Calculated properties

According to ωB97X-D3(BJ), gaseous BF3(NCMe)⁺ (doublet, in loosely held pieces, cation of: (acetonitrile)trifluoroboron) has a zero-point energy of 1.525 eV.
According to ωB97X-D3(BJ), gaseous Ru(O)H⁺ (triplet, cation of: hydridooxoruthenium) (remark: a ground state's spin is unsure) has a zero-point energy of 0.242 eV.
According to ωB97X-D3(BJ), gaseous Ti(OiPr)3⁻ (singlet, anion of: triisopropoxotitanium) has a zero-point energy of 7.974 eV.
At the ωB97X-D3(BJ) level, gaseous MgMe2⁻ (doublet, anion of: dimethylmagnesium) (remark: the ion is at best metastable) shows a zero-point energy of 1.815 eV.
According to ωB97X-D3(BJ), gaseous Ru(CO)2(N2)⁺ (doublet, cation of: dicarbonyl(dinitrogen)ruthenium) has a zero-point energy of 0.679 eV, a lowest harmonic wavenumber of 79 cm-1 and a highest harmonic wavenumber of 2492 cm-1.
According to ωB97X-D3(BJ), gaseous Mo(MeCp)(CO)⁻ (triplet, anion of: carbonyl(methylcyclopentadienyl)molybdenum) (remark: a ground state's spin is unsure) has a zero-point energy of 3.225 eV.
At the ωB97X-D3(BJ) level, gaseous AsMe⁺ (doublet, cation of: methylarsenic) shows a zero-point energy of 0.927 eV, a lowest harmonic wavenumber of 513 cm-1 and a highest harmonic wavenumber of 3145 cm-1.
At the ωB97X-D3(BJ) level, gaseous PdI (name: palladium monoiodide) shows a zero-point energy of 0.014 eV and a harmonic wavenumber of 224 cm-1.
At the ωB97X-D3(BJ) level, gaseous V(OiPr)3⁻ (quartet, anion of: triisopropoxovanadium) shows a zero-point energy of 7.950 eV.
According to ωB97X-D3(BJ), gaseous WSCl3⁻ (triplet, anion of: trichlorosulfidotungsten) has a zero-point energy of 0.125 eV, a lowest harmonic wavenumber of 17 cm-1 and a highest harmonic wavenumber of 534 cm-1.
According to ωB97X-D3(BJ), gaseous CBr3⁺ (singlet, cation of: tribromomethyl radical) has a zero-point energy of 0.187 eV.